First-principles data

Q: What does rev-vdW-DF2 give for P in place of one Ni atom 1.7 Å below the ferromagnetic Ni(100) surface?
A: The height of P relative to the top atomic plane of the clean surface is -1.91 Å, the off-centre displacement of the phosphorus atom is 0.22 Å, the distance between P and the closest Ni atom is 2.24 Å, the Bader net atomic charge Q(P) is -0.12 e, the change in the slab's magnetic moment is -3.1 μB and the largest atomic displacement in the host lattice is 0.44 Å.

Q: What does r2SCAN give for Zn-Hf co-doped wurtzite AlN with 16.7% Zn and 16.7% Hf on the cation sites (film orientation (0001), -3% biaxial strain, Al32Zn8Hf8N48 simulation cell, one quasi-random structure) (remark: not checked against measurements)?
A: The lattice parameter a is 3.122 Å and the cell parameter c is 5.195 Å.

Task: estimate the r2SCAN result for an O atom (bonded to 1 Ga and 3 Zn; 2.72 Å from the defect) at an O vacancy (charge 0; the missing O was bonded to 1 Ga and 3 Zn; nearest metals Zn at 1.5 Å, Ga at 1.7 Å, Zn at 2.0 Å, Zn at 3.1 Å and Zn at 3.2 Å) in amorphous oxide of Ga and Zn in the atomic ratio 1:2 (remark: such values missed their lab check; a learned potential made the glass).
Answer: ¹⁷O NMR quadrupolar coupling parameter C_Q -1.56 MHz and quadrupolar asymmetry parameter ηQ 0.44

Task: estimate the r2SCAN+rVV10 result for one Ru atom on a free-standing octahedral (1T) PtS2 monolayer missing one S atom from the upper face and a nearest S atom from the lower face (remark: this method missed its lab check; the empty opening is metastable).
Answer: ETS (through-sheet penetration, free atom = 0) -3.80 eV, saddle-point energy for Ru permeation through the sheet, relative to bulk Ru 2.87 eV and energy at the through-sheet saddle point with respect to an adatom on the defect-free sheet -0.60 eV

Task: estimate the r2SCAN-D4//ωB97X-D3(BJ) result for the gas-phase abstraction Ru(EtCp)(dmpd) + H → Ru(cyclo[C(CHCH3)CHCHCHCH])(dmpd) + H2 (dmpd: 2,4-dimethylpentadienyl) (remark: the same calculation in ωB97M-V missed its lab check on activation energies).
Answer: enthalpy barrier at 298 K with respect to the free reactants on the doublet potential energy surface -8.6 kJ/mol

Task: estimate the r2SCAN result for a H_P center in zincblende boron phosphide (charge q = 0, with off-site relaxation of H).
Answer: shortest H–B distance among the neighbors of H and of its initial site 1.18 Å, H–B bond-stretching force constant (closest B atom among the neighbours of H and of its original site) 22.4 eV/Å², length of each of the 3 shortest H–P contacts, counting neighbors of H and of its unrelaxed position 2.54 Å, H–P stretching force constant for the 3 nearest P atoms among the neighbors of H and of its initial site 1.3 eV/Å², hydrogen–boron separation (2nd–4th closest B atoms neighbouring H or its initial position) 2.58 Å and stretching constant k(H–B) for the 2nd–4th nearest B among atoms neighboring H or its starting site 0.5 eV/Å²

Q: What does HSE06 give for Nb4B3C2 (Cmcm, No. 63) (r²SCAN meta-GGA geometry, axes labelled b, a, c from longest to shortest)?
A: The areal ballistic conductance for transport normal to the (001) plane is 0.424 ×10¹⁵ S/m², the areal ballistic conductance for transport normal to the (100) plane is 0.420 ×10¹⁵ S/m², the areal ballistic conductance for transport normal to the (010) plane is 0.161 ×10¹⁵ S/m², the areal ballistic conductance for transport normal to the (110) plane is 0.418 ×10¹⁵ S/m², the areal ballistic conductance for transport normal to the (101) plane is 0.408 ×10¹⁵ S/m² and the areal ballistic conductance for transport normal to the (011) plane is 0.423 ×10¹⁵ S/m².

Q: What does HSE06 give for an Os_Al center in α-aluminum oxide (R-3c, No. 167) (spin-polarized, total moment 2 μB at charge state +1 and 1 μB at charge state 0) (remark: from an extrapolated curve; such barriers missed their lab check, and real ones can be far lower)?
A: The classical activation energy for hole capture at charge 0, from the CC diagram is 1.53 eV.

Task: estimate the HISS result for V_O defect in the interface region of HfSiO4 on Si(001) (0.4 Å into the amorphous HfSiO4 from interface 1, the upper (001) face of Si against HfSiO4, at a site bonded to 1 Hf + 1 Si, Fermi level at the VBM of Si, against O2 molecules) (remark: one site in one model; not checked against measurements).
Answer: E_form(q = +1) 5.00 eV and E_form(q = 0) 5.15 eV

Task: estimate the r2SCAN+rVV10 result for Sr3Hf2O7 in the Ruddlesden-Popper structure ((001) film at +2% biaxial strain, space group Cmc21) (remark: not checked against measurements).
Answer: effective coordination number (ECN) of hafnium 6, largest hafnium shift from the ideal position 0.08 Å and largest oxygen shift from the ideal position 0.42 Å

Task: estimate the r2SCAN+rVV10 result for the perovskite modification of LaScO3 ((110) thin film at a biaxial misfit strain of -2%, Pnma symmetry, a ≤ b in pseudocubic notation) (remark: not checked against measurements).
Answer: lattice parameter a 4.050 Å, cell parameter along the b axis 4.050 Å, unit-cell edge length c 3.961 Å, volume per f.u. 64.91 Å³, average bond angle at anions shared by neighboring octahedra 148.6 degrees and maximum lattice angle deviation from 90° 2.5 degrees

Q: What does PBEsol (partly with r2SCAN force constants) + T-matrix and Boltzmann transport give for a P_Ga center in GaAs (gallium arsenide) (defect charge +2, concentration 1e20 cm⁻³, carrier-phonon scattering not included) (remark: the same calculation in r2SCAN missed its lab check on dopants that give free carriers)?
A: The avg. phonon-defect scattering rate (ΔM only, f = 0.5 THz) is 0.0041 ns⁻¹, the avg. phonon-defect scattering rate (ΔM only, f = 1 THz) is 0.078 ns⁻¹, the avg. phonon-defect scattering rate (ΔM only, f = 1.5 THz) is 0.61 ns⁻¹, the avg. phonon-defect scattering rate (ΔM only, f = 2 THz) is 3.9 ns⁻¹, the avg. phonon-defect scattering rate (ΔM only, f = 3 THz) is 22 ns⁻¹ and the avg. phonon-defect scattering rate (ΔM only, f = 4 THz) is 3.2 ns⁻¹.

Task: estimate the one-shot HSE06 on r2SCAN+rVV10 orbitals and geometries result for an unsupported orthorhombic SnO2(100) film (α-PbO2 type, Pbcn, 10 cation layers) (pristine surface, indexed using lattice parameters 4.7, 5.7 and 5.2 Å) (remark: not checked against measurements; a one-shot gap may be too wide; the k-mesh can miss a band edge).
Answer: electron affinity from the bulk CBM, averaged over both surfaces 6.57 eV

Q: What does r2SCAN+rVV10 give for an unsupported w-ZnO(0001) film (P6_3mc, 10 cation layers) (clean surface) (remark: not checked against measurements; the relaxation didn't fully converge)?
A: The projection of the mid-slab polar displacement onto its bulk direction, normalized by the bulk magnitude is 89 %, the abs. IP polar displacement, cations vs. anions, film center is 0.000 Å and the mid-film polar displacement δz (cations relative to anions, z toward the positive face) is 0.554 Å.

Task: estimate the r2SCAN result for boron at the Σ7 (21-30)[0001] symmetric tilt grain boundary in hcp ruthenium (Ru-site substitution, d = 0.6 Å from the GB plane, GB area per solute 0.61 nm²) (remark: this method missed its lab check).
Answer: segregation energy with respect to the interstitial solute in bulk Ru (negative if bound) -1.27 eV

Q: What does HSE06 give for a B_i center in monoclinic hafnia (P21/c, No. 14) (charge +2, spin 1/2, about C1 symmetry, nucleus: O with 4 Hf at 2.08 to 2.27 Å, 2.43 Å from the atom with the most spin) (remark: this charge is never the stable one)?
A: The p contribution to the site's PAW-sphere spin magnetisation is 0.032 electrons.